[DFT (PBEsol)] InTiCo2 [#225]: ΔHf = -0.28 eV per atom